According to r2SCAN meta-GGA, a substitutional H on an O site in amorphous indium magnesium oxide (In/Mg = 5/1) (+1 charge state, H–In bond lengths 1.90 Å and 2.43 Å, shortest H···O distance 2.61 Å) (remark: a learned potential made the glass; this method's wavenumbers just missed their lab check) has a highest harmonic vibrational frequency of H of 1258 1/cm and a q_Bader(H) of -0.51 e.